Within TASK, interstitial H near the interface of nitrided SiO2 on Si0.75Ge0.25(110) strained to Si (9.5 Å from interface 1 inside Si₀.₇₅Ge₀.₂₅, charge-dependent bonding: 2 Si at +1, 1 Si at -1) (remark: one site in one model; the same calculation in HSE06 missed its lab check) is found to have a transition level above valence band of Si0.75Ge0.25 (+1/-1) of 0.36 eV.